First-principles data

compound & case & functional & remark & result \\
\hline
Ru4 adsorbed on NH$_2$-terminated α-cristobalite SiO$_2$(101) with 4.9 groups per nm² & lowest form found, unreacted with the surface & r²SCAN+rVV10 & this method missed its lab check; may include a change of the surface itself; the surface is metastable, as it has a lower form; the flat form isn't level & formation energy per atom relative to the bulk metal 3.45 eV; mean adsorption energy per atom relative to free atoms (positive = exothermic) 3.23 eV; energy cost of dividing into two surface-bound clusters with 2 and 2 atoms 2.49 eV \\
a 6-atom Pd cluster on bare TiN(111), ending in Ti & lowest form found, unreacted with the surface & r²SCAN+rVV10 & this method missed its lab check; a larger cell may hold a lower, longer shape; the slab's magnetism may be an artefact; this method wrongly makes the bulk metal magnetic & formation energy per atom relative to the bulk metal -0.81 eV \\
2-atom Pt cluster on CH$_3$-terminated Si(111), with one CH$_3$ per top-layer Si atom & lowest form found, unreacted with the surface & r²SCAN+rVV10 & this method missed its lab check; rests on an intact structure that is metastable against reacting with the surface & formation energy per atom relative to the bulk metal 3.73 eV; mean adsorption energy per atom relative to free atoms (positive = exothermic) 2.38 eV \\
Al2 cluster adsorbed on the clean ($\bar{1}$11) surface of monoclinic HfO$_2$ & lowest form found, unreacted with the surface & r²SCAN+rVV10 & this method missed its lab check & formation energy per atom relative to the bulk metal 1.21 eV; mean adsorption energy per atom relative to free atoms (positive = exothermic) 2.53 eV \\
4-atom Co cluster on the Rh(111) surface & lowest form found, unreacted with the surface & r²SCAN+rVV10 & this method missed its lab check; the slab's magnetism may be an artefact; the reference is hcp Co, though this method puts fcc lower & formation energy per atom relative to the bulk metal 0.68 eV \\
a 5-atom W cluster on a free monolayer of MoS2, with one top S in 16 missing & lowest form found, unreacted with the surface & rev-vdW-DF2 & the same calculation in r2SCAN+rVV10 missed its lab check; rests on an intact structure that is metastable against reacting with the surface & formation energy per atom relative to the bulk metal 2.61 eV; mean adsorption energy per atom relative to free atoms (positive = exothermic) 6.12 eV \\
palladium cluster (n = 6) on a bare theta-phase TaN(0001) substrate with an tantalum-terminated surface & lowest form found, unreacted with the surface & r²SCAN+rVV10 & this method missed its lab check; a larger cell may hold a lower, longer shape; the program warned about an electronic state; the slab's magnetism may be an artefact; this method wrongly makes the bulk metal magnetic & formation energy per atom relative to the bulk metal -1.01 eV \\
Ir_3 cluster on the clean IrO$_2$(110) surface & lowest form found, unreacted with the surface & RPBE & the same calculation in r2SCAN+rVV10 missed its lab check; the thin slab distorts & formation energy per atom relative to the bulk metal 1.93 eV; mean adsorption energy per atom relative to free atoms (positive = exothermic) 4.59 eV \\
Co_2 cluster on 1L-MoSe$_2$ & lowest form found, unreacted with the surface & r²SCAN+rVV10 & this method missed its lab check; an atom lies within the surface; rests on an intact structure that is metastable against reacting with the surface; the flat form isn't level; the reference is hcp Co, though this method puts fcc lower & formation energy per atom relative to the bulk metal 2.57 eV \\
Co_3/h-BN monolayer & lowest form found, unreacted with the surface & r²SCAN+rVV10 & this method missed its lab check; the reference is hcp Co, though this method puts fcc lower & formation energy per atom relative to the bulk metal 3.05 eV \\